Computed values

Ta diffusion along the Σ5 (310)[001] symmetric tilt grain boundary in bcc Mo by r²SCAN (remark: this method missed its lab check) -> energy change on segregation from the lowest-energy site in bulk Mo (negative if energetically favourable) 0.03 eV